We ran LDA on monoclinic W3TaSi5 (tungsten tantalum silicide) (No. 8) and found that its DOS within ~0.2 eV of EF is 0.375 states/eV per atom.

We ran rVV10 on monoclinic Zr2Ti3N5 (zirconium titanium nitride) (No. 12) and found that its DOS within ~0.2 eV of EF is 0.423 states/eV per atom.

We ran PBE+D3(BJ) on rhombohedral AuAlPBr (No. 160) and found that its DOS within ~0.2 eV of EF is 0.271 states/eV per atom and its mean Fermi speed is 4.368 10⁵ m/s.

We ran PBEsol on LuS (F-43m) and found that its DOS within ~0.2 eV of EF is 0.477 states/eV per atom, its mean Fermi speed is 6.084 10⁵ m/s and its energy relative to the rock-salt phase is 457.9 meV atom⁻¹.

When hexagonal SbTaBi2I2 (No. 187) is calculated with PBEsol, the DOS within ~0.2 eV of EF is 0.685 states/eV per atom.

When cubic AgRhPtBi intermetallic (No. 216) (with the lattice vectors of LiRhPtBi) is calculated with RPBE, the DOS within ~0.2 eV of EF is 0.730 states/eV per atom and the mean Fermi speed is 4.211 10⁵ m/s.

We ran PBEsol on a sheet of CrTe2 and found that its DOS within ~0.2 eV of EF is 0.628 states/eV per atom, its spin polarization around the Fermi energy is 70.34 % and its largest local spin magnetic moment μ_spin is 2.487 μB.

When Ge5Si2C (P3m1) (-1.5% uniaxial strain along [11-20]) is calculated with GFN1-xTB (tight binding), the DOS within ~0.2 eV of EF is 0.129 states/eV per atom, the strain energy per atom is -3.465 meV atom⁻¹ and the applied uniaxial stress (σ > 0 for tension) is 2.246 GPa.

When hexagonal ZrMoN2 (zirconium molybdenum nitride) (No. 187) is calculated with WC, the DOS within ~0.2 eV of EF is 0.517 states/eV per atom and the mean Fermi speed is 2.703 10⁵ m/s.

We ran WC on A15 Mo3Ga (No. 223) and found that its DOS within ~0.2 eV of EF is 0.472 states/eV per atom.

When orthorhombic W3Cu2Al4 intermetallic (No. 21) is calculated with TPSS, the DOS within ~0.2 eV of EF is 0.746 states/eV per atom.

When orthorhombic Al3B5C (No. 38) (ε_biax = -3% in the (001) plane) is calculated with PBE, the DOS within ~0.2 eV of EF is 0.164 states/eV per atom, the strain energy per atom is 21.88 meV atom⁻¹ and the direction-averaged in-plane stress σip (positive for tension) is -13.87 GPa.

We ran WC on cubic PbVO3 (lead vanadium oxide) (No. 221) (with the lattice vectors of PbSbO3) and found that its DOS within ~0.2 eV of EF is 0.462 states/eV per atom, its spin polarization around the Fermi energy is 99.99 % and its largest local spin magnetic moment μ_spin is 0.981 μB.

When LuCu2Li (Fm-3m) (on the lattice of LuCu2In) is calculated with vdW-DF-cx, the DOS within ~0.2 eV of EF is 0.685 states/eV per atom and the mean Fermi speed is 5.417 10⁵ m/s.

When hexagonal Mo3C2 (molybdenum carbide) (No. 194) is calculated with LDA, the DOS within ~0.2 eV of EF is 0.599 states/eV per atom.

When hexagonal HfReS2Se2 (No. 187) (ε_biax = +3.6% in the (0001) plane, all other strains zero) is calculated with rev-vdW-DF2, the DOS within ~0.2 eV of EF is 0.385 states/eV per atom, the strain energy per atom is 35.42 meV atom⁻¹ and the direction-averaged in-plane stress σip (positive for tension) is 7.128 GPa.